First-principles data

crystal  symmetry  system  functional  average volume per atom [Å3/atom]
NbScPb2O6  #25  -  SevenNet-l3i5 (machine-learned potential)  14
beta-Ge3N4  #176  +0.8% uniaxial deformation along [0001]  MACE-MPA-0 (machine-learned potential)  13